With r2SCAN+rVV10, we obtain for CdAl2SnAs4 in I-42m a shear modulus of 34 GPa and an elastic modulus (E) of 87 GPa.
Calculations on SnTl$_2$Pd$_2$ in P-3m1 (NM calculation) with r2SCAN+rVV10 yield a computed VBM–CBM gap of 0.00 eV.